| formula | symmetry | system | theory | remark | highest Γ-point phonon frequency [1/cm] |
|---|---|---|---|---|---|
| AgO | P42/mmc | +1.5% equibiaxial strain in (001) | PBEsol | without LO-TO splitting | 469 |
| Ga2CS | P3m1 | - | PET-OMat-S (machine-learned potential) | without LO-TO splitting | 590 |